{"compound": "monoclinic TiNb2C2", "space_group": "C2/c", "system": "(110) facet, 8.9 Å thick", "method": "DFT-r2SCAN", "density of states within about 0.2 eV of the Fermi level [states/eV per atom]": 0.487}
{"compound": "LaYFe2CGe2", "space_group": "Cm", "system": "(010) surface, 6.0 Å film", "method": "DFT-HSE06", "density of states within about 0.2 eV of the Fermi level [states/eV per atom]": 0.327, "spin polarisation near the Fermi level [%]": 38.84, "largest spin moment on one atom [μB]": 2.349}
{"compound": "tetragonal MgPt5Ag2", "space_group": "I4/mmm", "system": "(100) facet, 7.9 Å thick", "method": "DFT-HSE06", "density of states within about 0.2 eV of the Fermi level [states/eV per atom]": 0.443}
{"compound": "monoclinic TaPt5", "space_group": "C2/m", "system": "(010) facet, 7.8 Å thick", "method": "DFT-r2SCAN", "density of states within about 0.2 eV of the Fermi level [states/eV per atom]": 0.660}
{"compound": "V2CoPd", "space_group": "P4/mmm", "system": "(110) surface, 5.5 Å film", "method": "WC", "density of states within about 0.2 eV of the Fermi level [states/eV per atom]": 1.141}
{"compound": "hexagonal Sc2TeSe", "space_group": "P-6m2", "system": "(11-20) facet, 9.7 Å thick", "method": "DFT-PBEsol", "density of states within about 0.2 eV of the Fermi level [states/eV per atom]": 0.816}
{"compound": "monoclinic YScFe2CGe2", "space_group": "Cm", "system": "(010) facet, 5.8 Å thick", "method": "HSE03", "density of states within about 0.2 eV of the Fermi level [states/eV per atom]": 0.473, "spin polarisation near the Fermi level [%]": 13.57, "largest spin moment on one atom [μB]": 2.370}
{"compound": "tetragonal YCu4As2", "space_group": "P42/mnm", "system": "(100) facet, 3.7 Å thick", "method": "rMS-RPBEl", "density of states within about 0.2 eV of the Fermi level [states/eV per atom]": 0.443}